{"compound": "InP(111)B [F-43m] covered by AgYTe2(101) [P-421m], coincidence cell 2", "method": "r2SCAN+rVV10 with HSE06 band edges", "valence offset (film less substrate) [eV]": 0.142, "conduction offset (film less substrate) [eV]": 0.198}